* CaGeO3 (calcium metagermanate) (C2/c, monoclinic), (001) surface, 5.4 Å thick: DFT (r2SCAN) CBM depth below vacuum 2.5 eV